Calculated properties

wurtzite AlN in P63mc, interstitial O, net spin 1 μB at charge -1 and 0 μB at charge -2, in a metastable form at charge -1 by r2SCAN (remark: one charge is never the lowest (negative U)) -> mass-weighted displacement ΔQ between charge states -1 and -2 2.18 amu^½ Å, peak atomic displacement for the -1/-2 charge-state pair 0.29 Å
GaN (gallium nitride), Al_Ga–Zn_Ga center, total spin moment of 1 μB in the 0 charge state and 0 μB in the -1 charge state by DD-r2SCAN -> mass-weighted displacement ΔQ between charge states 0 and -1 2.04 amu^½ Å, peak atomic displacement for the 0/-1 charge-state pair 0.19 Å
α-aluminum oxide, Sc_Al center, total spin moment of 1 μB in the +1 charge state and 0 μB in the 0 charge state by DD-r2SCAN -> mass-weighted displacement ΔQ between charge states +1 and 0 1.99 amu^½ Å, peak atomic displacement for the +1/0 charge-state pair 0.24 Å
an O vacancy near the interface of ZrO2/SiO2 on Si(001), 3.7 Å into the amorphous ZrO2 from interface 3, the second interface of SiO2 with ZrO2, at a site bonded to 3 Zr by HSE06 (remark: one site in one model; a lower structure may be missing; this method missed its lab check; includes rebonding) -> mass-weighted displacement ΔQ between charge states +2 and 0 14.8 amu^½ Å